First-principles data

Task: estimate the LAK result for neutral interstitial iron in FeNa₂Se₂ (space group Ibam) (pure-element reservoirs, 30-atom supercell) (remark: not the ground state; doubtful: it includes the strain energy of another functional's geometry).
Answer: defect formation energy 2.5 eV

Task: estimate the HSE06 result for GaBa (space group I4/mmm).
Answer: N(E) within ~0.2 eV of EF 0.740 states/eV per atom

Q: What does PET-OMat-S (machine-learned potential) give for Al₄Ni₅Sc (space group P4/mmm)?
A: The K0 is 142 GPa.

Q: What does r2SCAN give for ordered Si₀.₂₅Ge₀.₇₅C (space group Amm2)?
A: The K0 is 184 GPa.

Q: What does PBEsol give for the (010) surface of IrGa2O6 (space group Pnnm) (10.3 Å film)?
A: The E_surf is 1.3 J m⁻².

Task: estimate the PBEsol result for CdHgIn8Sb8Se2 (space group Cm).
Answer: enthalpy of formation -0.1 eV atom⁻¹

Task: estimate the TM result for a chlorine atom occupying a phosphorus lattice site in ScSrP (space group P4/nmm) (1 in every 8 substituted).
Answer: N(E) within ~0.4 eV of EF 0.871 states/eV per atom

Task: estimate the PET-OMat-S (machine-learned potential) result for the Rh₃Cr (311) surface (space group Pm3̄m) (6.8 Å thick film).
Answer: E_surf 2.5 J m⁻²

Task: estimate the LDA result for the Cu₂LaP₂ (100) surface (space group I4/mmm) (7.7 Å thick film) (remark: doubtful: it includes the strain energy of another functional's geometry).
Answer: E_surf 1.3 J m⁻²

Q: What does PBEsol give for the (010) surface of Ge3SSeTe (space group Cm) (4.0 Å film)?
A: The average nearest-neighbor distance is 2.532 Å, the film thickness measured between the outermost atomic centers is 2.294 Å and the minimum nearest-neighbour distance is 2.412 Å.

Q: What does HSE12 give for the Al₃Au₃La (010) surface (space group Pmmn) (10.6 Å thick film)?
A: The calculated band gap Eg is 0.0 eV.

Task: estimate the WC result for a gold atom occupying a copper lattice site in CuLaCa₂ (space group P4mm) (1 in every 8 substituted) (remark: doubtful: it includes the strain energy of another functional's geometry).
Answer: substitution energy E_sub -1.5 eV

Task: estimate the r2SCAN result for the CsCl-type neptunium monoarsenide (110) surface (space group Pm3̄m) (12.1 Å thick film).
Answer: work function φ 3.8 eV

Q: What does PBEsol give for the HfMgSb (001) surface (space group P4/nmm) (14.7 Å thick film)?
A: The E_surf is 0.6 J m⁻².

Q: What does r2SCAN give for BiI2Br (space group P1) (remark: doubtful: it includes the strain energy of another functional's geometry)?
A: The enthalpy of formation is -0.8 eV atom⁻¹.

Task: estimate the MS1 result for neutral interstitial rubidium in MnRb₂I₆ (space group Fm3̄m) (pure-element reservoirs, 36-atom supercell) (remark: doubtful: it includes the strain energy of another functional's geometry).
Answer: defect formation energy -1.8 eV

Task: estimate the MACE-MPA-0 (machine-learned potential) result for the (001) surface of La2Au4Ag3 (space group Fmmm) (14.5 Å film).
Answer: E_surf 0.7 J m⁻²

Q: What does PBEsol give for BiInSc₄N₂ (space group P6̄m2) (remark: without LO-TO splitting)?
A: The highest phonon wavenumber at q = 0 (without LO–TO splitting) is 474 1/cm.

Task: estimate the PBEsol result for a (101̄0) slab of yttrium selenide fluoride (YSeF) (space group P6₃/mmc) (7.0 Å thick film).
Answer: electron affinity χ 4.2 eV

Task: estimate the rVV10 result for a neutral vacant sulfur site (next to 3 Zr) in MoZrS₂Te₂ (space group P3m1) (pure-element reservoirs, 24-atom supercell).
Answer: defect formation energy 3.3 eV

Q: What does PBEsol give for a titanium atom occupying a hafnium lattice site in InCuNiHf (space group F4̄3m) (1 in every 8 substituted)?
A: The N(E) within ~0.4 eV of EF is 0.438 states/eV per atom.

Q: What does r2SCAN+D4 give for haydeeite (MgH₆Cu₃O₆Cl₂)?
A: The maximum atom-resolved spin moment is 0.704 Bohr magnetons.

Task: estimate the HSE06 result for the Hg₂CdS₃ (100) surface (space group Imm2) (6.2 Å thick film).
Answer: average nearest-neighbor distance 2.490 Å, film thickness measured between the outermost atomic centers 4.455 Å and minimum nearest-neighbour distance 2.454 Å

Q: What does r2SCAN+SOC give for BaPt2CuAu2 (space group Cccm)?
A: The V/N is 20 Å³ per atom.

Task: estimate the PBEsol result for W₂VGe₃Si₃ (space group I4mm).
Answer: N(E) within ~0.2 eV of EF 0.301 states/eV per atom, Hill-averaged shear modulus GH 159.2 GPa, E_Hill 375.5 GPa, elastic modulus C11 335.2 GPa, elastic modulus C12 144.8 GPa and elastic modulus C13 92.05 GPa

Task: estimate the PBEsol result for a neutral Ga vacancy (site 3 of 3) in Ga4N3P (space group Pmn21) (32-atom cell, from the pure elements) (remark: doubtful).
Answer: defect formation energy 5.9 eV

Q: What does HSE06 give for Pt₆ZnMg₃Si₂ (space group R3m)?
A: The calculated band gap Eg is 0.0 eV.

Q: What does vdW-DF2 give for a neutral Ge vacancy in Ti3VSi2Ge2 (space group Pmmm) (32-atom cell, from the pure elements) (remark: doubtful: it includes the strain energy of another functional's geometry)?
A: The defect formation energy is 0.6 eV.

Task: estimate the r2SCAN result for a neutral N vacancy (next to 5 Ta) in Ta2MoN3 (space group Pmc21) (24-atom cell).
Answer: mean radial displacement of the defect's first coordination shell (positive outward) -0.034 Å and maximum host-atom displacement 0.179 Å

Task: estimate the PBEsol result for NaBC (space group P-6m2).
Answer: V/N 9 Å³ per atom

Q: What does TM give for a bismuth atom occupying a sulfur lattice site (next to 2 Co, 1 Cr and 1 Mg) in CrCoMgS₄ (space group Imma) (1 in every 16 substituted) (remark: doubtful)?
A: The total magnetic moment per cell is 7 Bohr magnetons and the maximum atom-resolved spin moment is 3.035 Bohr magnetons.

Task: estimate the HSE12s result for LaSeO₃F (space group P2₁/m).
Answer: calculated band gap Eg 6.0 eV